{"formula": "MgSc2Pt2(100) surface", "sg": "No. 127", "case": "14.9-Å-thick slab", "xc": "LDA", "calculated energy gap [eV]": 0.0}
{"formula": "Hf3Zr3FeSe2", "sg": "No. 157", "xc": "HSE06", "calculated energy gap [eV]": 0.0}